Simulation summary

monoclinic CdScO(AsO4) (C2/c, no. 15) was studied in HSE, where its computed least direct gap equals 3.80 eV and its computed band gap with spin-orbit coupling equals 3.80 eV. Within r²SCAN+rVV10, monoclinic LaCeN2I (P2_1/m, no. 11) is found to have a computed least direct gap of 1.59 eV and a computed band gap with spin-orbit coupling of 1.43 eV. Within r²SCAN+rVV10, monoclinic Tl3ScSb2S6 (C2/m, no. 12) is found to have a computed least direct gap of 0.93 eV and a computed band gap with spin-orbit coupling of 0.77 eV. Within r²SCAN+rVV10, triclinic C17H12N2O (P-1, no. 2) is found to have a computed least direct gap of 2.14 eV. Within HSE, trigonal CsTlAsH (P3m1, no. 156) is found to have a computed least direct gap of 1.68 eV, a computed band gap with spin-orbit coupling of 1.19 eV and a computed least direct gap with spin-orbit coupling of 1.47 eV. hexagonal La3AuSnS7 (P6_3, no. 173) was studied in HSE, where its computed least direct gap equals 2.91 eV, its computed band gap with spin-orbit coupling equals 2.74 eV and its computed least direct gap with spin-orbit coupling equals 2.85 eV. Within HSE, Rb5Np2F12 (C2/m) is found to have a computed least direct gap of 0.30 eV. RbCu2ICl2 (P21/m) was studied in HSE, where its computed least direct gap equals 3.53 eV, its computed band gap with spin-orbit coupling equals 3.45 eV and its computed least direct gap with spin-orbit coupling equals 3.45 eV. Within HSE, orthorhombic LiMnCr2F8 (Cmm2, no. 35) is found to have a computed least direct gap of 2.88 eV. monoclinic NdCrOSe2 (C2/m, no. 12) was studied in HSE (remark: 4f levels left out), where its computed least direct gap equals 1.07 eV. Within HSE, trigonal Ca2NiMnO6 (P312, no. 149) is found to have a computed least direct gap of 3.24 eV. monoclinic Gd4CoCl5 (C2/m, no. 12) was studied in HSE, where its computed least direct gap equals 0.59 eV. Within HSE, Ga3O3N (P1) is found to have a computed least direct gap of 2.59 eV and a computed band gap with spin-orbit coupling of 2.59 eV. orthorhombic Ba4BiAsO (Cmcm, no. 63) was studied in HSE, where its computed least direct gap equals 1.15 eV, its computed band gap with spin-orbit coupling equals 0.74 eV and its computed least direct gap with spin-orbit coupling equals 0.76 eV. Within HSE, monoclinic NaLi3CoTeO6 (C2, no. 5) is found to have a computed least direct gap of 3.90 eV and a computed band gap with spin-orbit coupling of 3.86 eV. Within HSE, monoclinic Ag3TiF9 (Cc, no. 9) is found to have a computed least direct gap of 1.08 eV.